Crystal  Space group  Case  experiment  Method  Remark  Result
monoclinic W2SiGe3  Cm  -  -  PBEsol  -  density of electronic states g(E) within roughly 0.2 eV on either side of the Fermi level 0.511 states/eV per atom
rhombohedral TiBiFe2O6  R3  -  -  r2SCAN  not the ground state  density of electronic states g(E) within roughly 0.2 eV on either side of the Fermi level 0.474 states/eV per atom; spin polarization P close to the Fermi level -100 %; largest on-site spin moment 3.919 μB
Mg5ZnO6  C2/m  -  -  HSE06@PBE  -  calculated minimum vertical band gap 5.769 eV
triclinic Na2LiNi3O6  P-1  -4.5% (010) biaxial strain, out-of-plane dimension fixed  -  RPBE  -  magnetic moment per atom 0.25 μB/atom
cubic KNaZn2F6  Fm-3m  under 3 GPa  -  PBE  -  atomic volume 13.2 A^3/atom
hexagonal Ga2SbCl  P-6m2  -  -  rev-vdW-DF2  -  atomic volume 28.4 A^3/atom
MoSe2  -  two-dimensional structure  -  PBEsol  -  harmonic average of the effective mass of holes over crystal directions 0.640 mₑ
tetragonal In2PAs  P-4m2  biaxial ε∥ = -3%, (001) plane  -  GFN1-xTB (tight binding)  without LO-TO splitting  highest optical phonon frequency at Γ 340 cm⁻¹
monoclinic Sn5Sb  Cm  +2.25% shear deformation between [010] and [100]  -  PBE  -  average nearest-neighbor distance 3.075 Å; min. Sn–1NN distance 3.062 Å; distance from Sn to its farthest first-shell neighbor 3.248 Å
rhombohedral Zn2GaAl3O8  R-3m  -  -  PBE  doubtful: it includes the strain energy of another functional's geometry  ΔEf -2.37 eV per atom
tetragonal rutile SnO2  -  starting from orthorhombic Pnnm  -  rigid-ion Morse (force field)  -  ΔE relative to the rutile structure 0.000 meV atom⁻¹
tetragonal MgZn4O5  I-4m2  under 7.5 GPa  -  PBEsol  -  harmonic average of the effective mass of holes over crystal directions 0.677 mₑ
Zn2HfSiO6  P21/c  -  -  LAK  doubtful: it includes the strain energy of another functional's geometry  ΔEf -2.63 eV per atom
rhombohedral TaNb4C5  R-3m  biaxial ε∥ = +1.5%, (0001) plane  -  PBE  doubtful: the k-mesh, or the interpolation on it, may be too coarse  density of electronic states g(E) within roughly 0.2 eV on either side of the Fermi level 0.403 states/eV per atom
monoclinic BaTiO3  Pm  biaxial ε∥ = +1%, (001) plane  BaTiO3 (P4mm): band gap = 3.3 eV (n-type)  GW (G0W0@PBE)  -  calculated bandgap 3.21 eV
Cs2Pb2Cl3I3  P-4m2  -  -  r2SCAN+rVV10  -  atomic volume 43.1 A^3/atom